DFT results

* low-density a-InGaZnO₄ (ρ = 5.53 g/cm³), O atom (neighbours Zn at 1.95 Å (which has 5 O), Zn at 1.99 Å (4 O), Zn at 2.15 Å (4 O), In at 2.15 Å (6 O); 3.72 Å from the defect) at an O vacancy holding one H (charge -1; as H on metal; the missing O was bonded to 1 In, 1 Ga and 2 Zn; nearest metals Ga at 1.9 Å, Zn at 2.0 Å, In at 2.2 Å, Zn at 2.7 Å and Ga at 3.5 Å): LAK on r2SCAN geometries (remark: such values missed their lab check; a learned potential made the glass; it may ionize in a larger cell; metals trap two of the electrons, and in HSE06 such forms are almost never as stable as charge +1; the sign means little, as η is near 1) ¹⁷O QCC (C_Q) 1.66 MHz, quadrupolar asymmetry 0.80